First-principles data

With HSE06, we obtain for an adatom of F on free-standing monolayer MoS2 (2H) under 2% biaxial compression (remark: such sites, shapes and spins missed their lab check) a height of the F atom above the outermost atomic plane (q = 0) of 1.69 Å, a Bader net charge on fluorine in charge state 0 of -0.55 e, a spin magnetic moment per supercell, charge state -1 of 0.0 μB, a nearest-neighbour F–S distance in charge state -1 of 2.46 Å, a height of the F atom above the outermost atomic plane (q = -1) of 1.72 Å and a Bader net charge on fluorine in charge state -1 of -0.75 e.